Computed values

SnHgNa2Te4 [I-4, #82] | r²SCAN+rVV10 | net spin moment: 0.0 μ_B/atom
IrBaAs [P-6m2, #187] | DFT (r2SCAN) | net spin moment: 0.0 μ_B/atom
RhGaAc2O6 [R-3, #148] | DFT (r2SCAN) | net spin moment: 0.0 μ_B/atom
LuCaON [P4/mmm, #123] | hybrid DFT (HSE06) | net spin moment: 0.0 μ_B/atom
BaSbI [P21/m] | HSE06+D3 | net spin moment: 0.0 μ_B/atom
calcium metaborate [C2/c, #15] | DFT (r2SCAN) | net spin moment: 0.0 μ_B/atom
Bi2IrZr6 [P-62m, #189] | DFT (r2SCAN) | net spin moment: 0.0 μ_B/atom
AlScZnO4 [R3m, #160] | DFT (r2SCAN) | net spin moment: 0.0 μ_B/atom
Re2MoCs4O12 [I-42d, #122] | DFT (r2SCAN) | net spin moment: 0.0 μ_B/atom
YCaH3F [R3m, #160] | DFT (r2SCAN) | net spin moment: 0.1 μ_B/atom
LaBiMn2O6 [R3] | PBE0 | net spin moment: 0.8 μ_B/atom
LaRh [P213] | r²SCAN+rVV10 | net spin moment: 0.0 μ_B/atom
HfMgAc2O6 [P21/c, #14] | hybrid DFT (HSE06) | net spin moment: 0.0 μ_B/atom
Tl2NaKTe4 [I422, #97] | r²SCAN+rVV10 | net spin moment: 0.0 μ_B/atom
Th3CTe [Cmcm, #63] | DFT (r2SCAN) | net spin moment: 0.0 μ_B/atom
LiNa2PO4 [I-4, #82] | r²SCAN+rVV10 | net spin moment: 0.0 μ_B/atom
CdRb6P [P3m1, #156] | DFT (r2SCAN) | net spin moment: 0.0 μ_B/atom
rubidium tellurite [C2/m, #12] | r²SCAN+rVV10 | net spin moment: 0.0 μ_B/atom
Cs2B4O7 [Fdd2, #43] | r²SCAN+rVV10 | net spin moment: 0.0 μ_B/atom
monoclinic disilver carbonate | HSE06+D3 | net spin moment: 0.0 μ_B/atom
LuAgS2 [I41/amd] | hybrid DFT (HSE06) | net spin moment: 0.0 μ_B/atom
CuBeP [P63mc] | hybrid DFT (HSE06) | net spin moment: 0.0 μ_B/atom
BiRhTh [F-43m, #216] | DFT (r2SCAN) | net spin moment: 0.0 μ_B/atom
ScLaN2 [R-3m, #166] | DFT (r2SCAN) | net spin moment: 0.0 μ_B/atom